Computed values

[PBEsol] ordered Ga0.5Al0.5Sb (P-4m2): lowest Γ-point phonon frequency excluding acoustic modes (imaginary reported as negative) = 56.61 1/cm, mean phonon thermal conductivity κ_ph at a temperature of 300 K = 32.62 W/(m·K), lattice contribution to the thermal conductivity normal to the c axis at 300 K = 33.52 W/(m·K), c-axis lattice thermal conductivity at 300 K = 30.80 W/(m·K), average κ_L at 300 K (isotopically pure) = 33.33 W/(m·K)
[PBEsol] B1 indium monoselenide: density = 6.570 g/cm3, ⟨d_NN⟩ = 2.904 angstrom, lattice constant a = 5.808 angstrom, average distance from the Se site to its 6 nearest neighbors = 2.904 angstrom [measured: InSe (phase not stated): density 5.55 g/cm³]
[HSE06@PBE] InNaS2 (C2/m): calculated E_g = 2.8 eV [measured: InNaS2 (R-3m): band gap 2.3 eV]
[r2SCAN] wurtzite Si0.5Ge0.5, +3.6% biaxial strain in the (0001) plane, other dimensions held: ⟨d_NN⟩ = 2.438 angstrom, shortest Ge nearest-neighbour distance = 2.438 angstrom, largest Ge–ligand distance in the first coordination shell = 2.464 angstrom